First-principles data

1. TaPtS<sub>4</sub> (space group P2/m, No. 10), P = 1 GPa: PBE+D3(BJ) V/N 18.6 Å³ per atom